DFT results

| compound | symmetry | functional | remark | result |
|---|---|---|---|---|
| orthorhombic Si2 Ti1 Zr1 | No. 31 | r²SCAN | - | density of states within about 0.4 eV of the Fermi energy 0.344 states/eV per atom |
| orthorhombic C3 Hf1 Si2 | No. 36 | GGA-PBEsol | doubtful: the gap is so narrow that the bands may be crossed or inverted | theoretical E$_{gap}$ 0.03 eV |